First-principles data

HCOOH* → CHOH* + O* on Ir(111) precovered with 1.9 hfac nm⁻², 1.61 nm² cell, hfac: hexafluoroacetylacetonate by rev-vdW-DF2 => stretched O-C bond length in the TS geometry (bond breaking) 1.97 Å, magnitude of the TS imaginary frequency with the slab atoms held fixed 333 1/cm, net Bader charge on the adsorbate in the activated complex -0.42 e, ZPE(TS) − ZPE(reactant state) -0.03 eV